Within HSE06 (relaxed in HSE06), an O vacancy holding one H in amorphous InGaZnO4 (cooled at 3 K/ps) (remark: a learned potential made the glass; not checked against measurements; leaves out levels buried in the valence band; some of its traps are shallow in r2SCAN, and may ionise in a larger cell) is found to have a σ of the occupied KS defect level over sites, charge -1 of 0.28 eV.